{"compound": "WTi2SiC4", "space_group": "Pm, monoclinic", "system": "neutral W vacancy (VW) (site 2 of 2), relative to the pure elements, supercell of 32 atoms", "method": "HSE06", "remark": "doubtful: it includes the strain energy of another functional's geometry", "formation energy [eV]": 3.37}